First-principles data

formula	symmetry	system	functional	remark	result
Cd3Se2Te	Imm2	(010) surface, 6.6 Å film	HSE06	-	calculated Eg 2.02 eV
V2TiO5(001) slab	No. 63	film 14.6 angstroms in thickness	r²SCAN	doubtful: the result may have an error that comes from the set-up or the analysis	largest atomic spin magnetic moment 1.585 μB
Pt6Zn8Al	No. 148	-	PBEsol	without LO-TO splitting	maximum zone-center phonon frequency (no LO-TO splitting) 340 cm⁻¹
Hf5Te4	I4/m	(110) surface, 15.0 Å film	N12	-	average DOS within approximately ±0.2 eV of the Fermi level 0.562 states/eV per atom
WGe2	No. 69	-	r2SCAN+SOC	-	cell volume per atom 15.1 Å³ per atom
HfIrRhSn	No. 119	neutral point defect v_Ir, 32-atom supercell, referenced to the pure elements	r²SCAN	-	formation enthalpy 1.45 eV
Mg2Pd5Ag2Au3	C2/m	-	EAM (force field)	-	transverse acoustic velocity vT in polycrystalline form 1.606 km/s; θD from elastic constants 212.6 K
CoO8Cl2	-	S substituting for Cl in a sheet, 1 in 6	r2SCAN+rVV10	doubtful	VBM depth below vacuum 7.66 eV